Simulation summary

BaSrZnAg [F-43m]
functional: LDA
density of states within about 0.2 eV of the Fermi level: 0.795 states/eV per atom
mean Fermi velocity: 4.381 10⁵ m/s

ScAg3As2O8 [C2/m], +1% uniaxial strain along [010]
functional: r2SCAN
energy relative to the unstrained cell: 0.501 meV/atom
uniaxial stress, positive in tension: 1.210 GPa